DFT results

At the DFT-r2SCAN level, SrAg2ZrF8 (Pmmm) shows an E(VB) − E(VB−1) of 0.18 eV.
At the DFT-r2SCAN level, Ti4Al5 (I4/mmm) shows an electric field gradient (EFG) Vzz at titanium nuclei of 0.29 ×10²¹ V/m², an EFG asymmetry (Ti) of 0.44, a size of the Ti NMR quadrupolar coupling CQ of 1.74 MHz and a highest NQR transition frequency for Ti of 0.365 MHz.
At the DFT-r2SCAN level, TmMn6Ge6 (P6/mmm) shows an ε″ (interband, 3 eV) of 17 and an ε″ (interband, 5 eV) of 13.
At the DFT-r2SCAN level, Ag2IrO5 (C2/c) shows an ε″ (interband, 0.5 eV) of 46, an ε″ (interband, 0.75 eV) of 46, an ε″ (interband, 1 eV) of 31, an ε″ (interband, 1.25 eV) of 21, an ε″ (interband, 1.5 eV) of 19 and an ε″ (interband, 2 eV) of 8.7.